Simulation summary

crystal & symmetry & system & functional & QTAIM charge of the Ru atom with the defect in the +4 charge state [e] & QTAIM charge of the Ru atom with the defect in the +3 charge state [e] & QTAIM charge of the Ru atom with the defect in the +2 charge state [e] & QTAIM charge of the Ru atom with the defect in the +1 charge state [e] & QTAIM charge of the Ru atom with the defect in the 0 charge state [e] & QTAIM charge of the Ru atom with the defect in the -1 charge state [e] \\
\hline
cubic SrTiO3 & Pm-3m & Ru on Ti's site & r2SCAN & 2.44 & 2.36 & 2.27 & 2.14 & 1.90 & 1.66 \\